First-principles data

compound & case & theory & remark & ΔBE(Al 2p3/2) vs. the substrate peak [eV] \\
\hline
amorphous Al2O3 with 7.2 OH groups/nm² & surface Al atom (bonded to 4 O, and to C of the adsorbate; 1.7 Å below the adsorbate-free surface's top heavy atom) beside intact adsorbed 1,3-dimethylimidazol-2-ylidene, coverage 0.90 per nm² & HSE06 ΔSCF on r2SCAN+rVV10 geometries & one small patch, and a learned potential made the glass; the surface is metastable, as it has a lower form & 0.41 \\